{"compound": "freestanding rutile-type TiO₂ (P42/mnm) nanosheet with (101) faces and a thickness of 6 cation layers", "system": "2×1 supercell, 2 NH₃ adsorbed on each surface per 50 Å² cell", "method": "r2SCAN+rVV10", "remark": "not checked against measurements; these methods wrongly put other TiO2 phases below rutile", "energy relative to bulk rutile (P42/mnm) and isolated NH₃ at 0 K [meV per cation]": 139.0}